DFT results

rev-vdW-DF2 run on Hf₂ZrSTe₄Se in Cm finished: near-Fermi-level density of states (DOS, window half-width ≈ 0.4 eV) = 0.255 states/eV per atom, ΔE_mix vs. Cm Hf₂ZrSSe₅ and Cm Hf₂ZrSTe₅ = 3.924 meV per atom
DFT-PBEsol run on HfTi₅N₆ in P1̄, C_N (next to 2 Hf and 4 Ti), substitution level 1/12 finished: near-Fermi-level density of states (DOS, window half-width ≈ 0.4 eV) = 0.386 states/eV per atom
SCAN run on Zr3CN in R3c finished: near-Fermi-level density of states (DOS, window half-width ≈ 0.4 eV) = 0.593 states/eV per atom
DFT-r2SCAN run on In₂Ga₂P₃Bi in Cm, Sn_In (next to 4 P), 12.5% Sn-doped finished: near-Fermi-level density of states (DOS, window half-width ≈ 0.4 eV) = 0.140 states/eV per atom
rev-vdW-DF2 run on VCrAs₂ in Pmc2₁, P_As (next to 2 As, 2 Cr and 4 V), 25% P-doped (remark: doubtful: the average over energy may be far from the value at the Fermi level itself, and can even change the other way) finished: near-Fermi-level density of states (DOS, window half-width ≈ 0.4 eV) = 0.810 states/eV per atom
DFT-PBEsol run on BaHgPb in C2/m, Sr substituting for Ba, 12.5% Sr finished: near-Fermi-level density of states (DOS, window half-width ≈ 0.4 eV) = 0.347 states/eV per atom
PBE+D3(BJ) run on Pt₂SSe₃ in P3m1 finished: near-Fermi-level density of states (DOS, window half-width ≈ 0.4 eV) = 0.235 states/eV per atom
revPBE run on C15 HfNi₂ finished: near-Fermi-level density of states (DOS, window half-width ≈ 0.4 eV) = 0.762 states/eV per atom